Simulation summary

MoP2 (Cmc21) by r²SCAN -> (1/ρ)(dρ/dT) at 300 K 0.43 % per K, resistivity ρ at T = 77 K 2.7 uOhm cm, lowest 8 nm nanowire resistivity among the three axes at 300 K 67 uOhm cm, current-weighted MFP at 300 K 17 nm, transport relaxation time τ_tr (Drude model, 300 K) 28 fs, electronic thermal conductivity κ_e at 300 K estimated using the Wiedemann-Franz law 18 W/m·K
Zr3GaN (Cmcm) by r²SCAN -> (1/ρ)(dρ/dT) at 300 K 0.38 % per K, resistivity ρ at T = 77 K 4.4 uOhm cm, lowest 8 nm nanowire resistivity among the three axes at 300 K 24 uOhm cm, current-weighted MFP at 300 K 4.7 nm, transport relaxation time τ_tr (Drude model, 300 K) 9.9 fs, electronic thermal conductivity κ_e at 300 K estimated using the Wiedemann-Franz law 22 W/m·K
Ni3In2Se2 (R-3m) by r²SCAN -> (1/ρ)(dρ/dT) at 300 K 0.36 % per K, resistivity ρ at T = 77 K 6.6 uOhm cm, lowest 8 nm nanowire resistivity among the three axes at 300 K 50 uOhm cm, current-weighted MFP at 300 K 5.7 nm, transport relaxation time τ_tr (Drude model, 300 K) 13 fs, electronic thermal conductivity κ_e at 300 K estimated using the Wiedemann-Franz law 20 W/m·K
TaGa2Al (I-4m2) by PBEsol+SOC -> (1/ρ)(dρ/dT) at 300 K 0.38 % per K, resistivity ρ at T = 77 K 4.1 uOhm cm, lowest 8 nm nanowire resistivity among the three axes at 300 K 100 uOhm cm, current-weighted MFP at 300 K 28 nm, transport relaxation time τ_tr (Drude model, 300 K) 43 fs, electronic thermal conductivity κ_e at 300 K estimated using the Wiedemann-Franz law 23 W/m·K
Zr3C (R-3m) by r²SCAN -> (1/ρ)(dρ/dT) at 300 K 0.36 % per K, resistivity ρ at T = 77 K 11 uOhm cm, lowest 8 nm nanowire resistivity among the three axes at 300 K 68 uOhm cm, current-weighted MFP at 300 K 3.0 nm, transport relaxation time τ_tr (Drude model, 300 K) 7.0 fs, electronic thermal conductivity κ_e at 300 K estimated using the Wiedemann-Franz law 13 W/m·K
Ho2AlSi2 (Immm) by r²SCAN -> (1/ρ)(dρ/dT) at 300 K 0.39 % per K, resistivity ρ at T = 77 K 3.0 uOhm cm, lowest 8 nm nanowire resistivity among the three axes at 300 K 27 uOhm cm, current-weighted MFP at 300 K 7.9 nm, transport relaxation time τ_tr (Drude model, 300 K) 12 fs, electronic thermal conductivity κ_e at 300 K estimated using the Wiedemann-Franz law 30 W/m·K
SnCaLi (P-6m2) by PBEsol+SOC -> (1/ρ)(dρ/dT) at 300 K 0.36 % per K, resistivity ρ at T = 77 K 11 uOhm cm, lowest 8 nm nanowire resistivity among the three axes at 300 K 96 uOhm cm, current-weighted MFP at 300 K 6.7 nm, transport relaxation time τ_tr (Drude model, 300 K) 14 fs, electronic thermal conductivity κ_e at 300 K estimated using the Wiedemann-Franz law 12 W/m·K
MoSi2-type Hf2Cu (I4/mmm) by PBEsol+SOC -> (1/ρ)(dρ/dT) at 300 K 0.35 % per K, resistivity ρ at T = 77 K 5.6 uOhm cm, lowest 8 nm nanowire resistivity among the three axes at 300 K 43 uOhm cm, current-weighted MFP at 300 K 7.4 nm, transport relaxation time τ_tr (Drude model, 300 K) 14 fs, electronic thermal conductivity κ_e at 300 K estimated using the Wiedemann-Franz law 25 W/m·K